1. CdCo6Li2Si3 in Cmmm, orthorhombic, in the unit cell of Co6Zn2CdSi3: r2SCAN spin polarization around the Fermi energy -20.44 %, highest spin magnetic moment among all atomic sites 0.443 μB
2. CdCoF5 in Immm, orthorhombic, strained +1.2% in shear between [010] and [001]: PBEsol (remark: doubtful: two programs disagree under PBEsol) spin polarization around the Fermi energy -85.44 %
3. Pt3Se6Te2V in P3m1, trigonal, uniaxially strained by +2% along [11-20]: r2SCAN+D3(BJ) spin polarization around the Fermi energy 44.37 %, highest spin magnetic moment among all atomic sites 1.834 μB, E(ε) − E(0) -0.488 meV/atom, uniaxial stress σ (positive in tension) 1.805 GPa
4. CePt2Zn3 in P6/mmm: PBEsol spin polarization around the Fermi energy 50.17 %, highest spin magnetic moment among all atomic sites 0.466 μB
5. Pt3Ti2W in P3m1, trigonal: r2SCAN-L spin polarization around the Fermi energy 2.76 %, highest spin magnetic moment among all atomic sites 0.488 μB
6. Cl6Cs2NaTi in Fm-3m, cubic, 6 GPa: PBEsol spin polarization around the Fermi energy 100 %, highest spin magnetic moment among all atomic sites 0.795 μB
7. C2CaCoCr in I-4m2, tetragonal, parallel magnetic moments: LDA (remark: doubtful: the run may have ended in a false, metastable or unconverged electronic or spin state) spin polarization around the Fermi energy -1.70 %, highest spin magnetic moment among all atomic sites 0.121 μB
8. CrMn2AuN in P4/mmm: PBEsol spin polarization around the Fermi energy 16.61 %, highest spin magnetic moment among all atomic sites 3.041 μB
9. CaLa2O6Rh in R-3, rhombohedral, biaxial ε∥ = -0.75%, (0001) plane: r2SCAN spin polarization around the Fermi energy -99.55 %, highest spin magnetic moment among all atomic sites 0.572 μB, E(ε) − E(0) 1.209 meV/atom, average in-plane normal stress (+ tensile, − compressive) -1.964 GPa
10. MoO6V2 in P-31m, trigonal, in the unit cell of Ta2MoO6: r2SCAN spin polarization around the Fermi energy 100 %
11. Gd2InPd6 in P-3m1, trigonal, uniaxially strained by +0.75% along [0001]: HSE06 spin polarization around the Fermi energy 3.44 %, highest spin magnetic moment among all atomic sites 7.098 μB, E(ε) − E(0) 0.236 meV/atom, uniaxial stress σ (positive in tension) 0.509 GPa
12. Co3Ni2Ru5 in Amm2, orthorhombic, ordered Amm2 structure with 50% unlike-atom pairs: OFR2 spin polarization around the Fermi energy -5.56 %, highest spin magnetic moment among all atomic sites 1.178 μB